- Ti₄GaC₂Se [P6̄m2, no. 187], Nb_Ti (site 2 of 2), 1 in every 16 substituted: r2SCAN meta-GGA unit-cell edge length a 3.174 Å, c-axis lattice parameter 12.46 Å, avg. dopant–NN distance (3 neighbors) 2.171 Å, ΔV_atom/V_atom 0.304 %
- BSi₂P [I4̄2d, no. 122]: GGA-PBEsol Hill shear modulus 96.39 GPa, polycrystalline Young's modulus (Hill) 229.5 GPa, elastic tensor component C11 221.5 GPa, elastic tensor component C12 75.52 GPa, elastic tensor component C13 74.71 GPa, elastic tensor component C33 219.3 GPa
- Y₆Cu₂Zn₃Ag [I4mm, no. 107]: GGA-PBEsol cell volume per atom 21.4 Å^3/atom
- (112̄0) InGa₄P₄As surface [R3m, no. 160], t_film = 5.9 Å: GGA-PBEsol theoretical lowest direct band-gap energy E_dir 0.543 eV
- Sr₂TiAlO₆ [Fm3̄m, no. 225], Va_O[0], 40 atoms/cell: r2SCAN meta-GGA D(E) averaged from about 0.4 eV below to about 0.4 eV above EF 0.318 states/eV per atom
- Hf₄Zr₃N₇ [C2/m, no. 12], Va_Hf[0] (site 2 of 2), 42-atom cell, μi = μi(pure element): r2SCAN meta-GGA (remark: doubtful) formation enthalpy 2.48 eV
- (110) Ti₂NbCN₂ surface [I4mm, no. 107], t_film = 10.7 Å: WC D(E) averaged from about 0.2 eV below to about 0.2 eV above EF 0.371 states/eV per atom
- Mg₂ScPd₂ [P3̄m1, no. 164]: HISS theoretical Eg 0.00 eV
- (112̄0) V₂CGe surface [P6₃/mmc, no. 194], t_film = 4.5 Å: r2SCAN+D3(BJ)-ATM surface energy per unit area 2.76 J/m²
- BaGa₂O₄ [Fd3̄m, no. 227]: GGA-PBEsol bulk modulus 135 GPa
- tetragonal Cr₂B: HSE06 hybrid DFT D(E) averaged from about 0.4 eV below to about 0.4 eV above EF 0.431 states/eV per atom
- ZrBi [P2₁3, no. 198], Va_Zr[0], 32 atoms/cell: DFT-LDA D(E) averaged from about 0.4 eV below to about 0.4 eV above EF 0.613 states/eV per atom
- SrMg2Bi2 [P-1], Ca substituting for Sr, 1 in 5: r2SCAN meta-GGA energy of substitution 0.47 eV
- (001) ordered Ta₀.₆Nb₀.₄C surface [Immm, no. 71], t_film = 15.7 Å: DFT-LDA D(E) averaged from about 0.2 eV below to about 0.2 eV above EF 0.378 states/eV per atom
- RuSn₂ [I4/mcm, no. 140], Pb_Ru, 1 in every 8 substituted: GGA-PBEsol energy of substitution 1.69 eV
- Y₃Ir₂Pd [Cmmm, no. 65], Va_Ir[0], 24 atoms/cell: GGA-PBEsol D(E) averaged from about 0.4 eV below to about 0.4 eV above EF 0.498 states/eV per atom
- Mn4GeS8 [F-43m], (001) surface, 9.3 Å film: r2SCAN meta-GGA D(E) averaged from about 0.2 eV below to about 0.2 eV above EF 0.345 states/eV per atom, spin polarization P close to the Fermi level 85.22 %, largest atomic spin magnetic moment 3.821 μ_B
- Hf₅ZrN₆ [R32, no. 155], Nᵢ[0], 48-atom cell, μi = μi(pure element): GGA-PBEsol formation enthalpy 2.82 eV
- zinc-blende InAs [F4̄3m, no. 216], Te_In, 1 in every 16 substituted: SevenNet-0 (machine-learned potential) energy of substitution 1.24 eV
- (101̄0) Fe₇GaAl₄ surface [P3̄m1, no. 164], t_film = 3.5 Å: PBEsol+SOC D(E) averaged from about 0.2 eV below to about 0.2 eV above EF 0.844 states/eV per atom, largest atomic spin magnetic moment 2.457 μ_B, magnitude of the largest atomic orbital magnetic moment 0.066 μ_B
- Sc₂PtSn [P2₁/m, no. 11], Va_Sc[0] (next to 4 Pt, 5 Sc and 3 Sn), 32 atoms/cell: GGA-PBEsol D(E) averaged from about 0.4 eV below to about 0.4 eV above EF 0.457 states/eV per atom
- Pt5In2 [Cccm], (010) surface, 12.2 Å film: r2SCAN meta-GGA theoretical Eg 0.00 eV
- ScNbCo₂ [P4/mmm, no. 123]: PBEsol+DMFT long-time d-shell moment in the paramagnet (maximum over sites) 0.462 μ_B, max. instantaneous d moment 1.749 μ_B, m*/m_band 1.662
- InAl3PAs3 [Pmm2], Ga substituting for Al (site 3 of 3), 1 in 12: r2SCAN meta-GGA unit-cell edge length a 4.046 Å, b 4.049 Å, c-axis lattice parameter 11.48 Å, avg. dopant–NN distance (4 neighbors) 2.434 Å, ΔV_atom/V_atom -0.025 %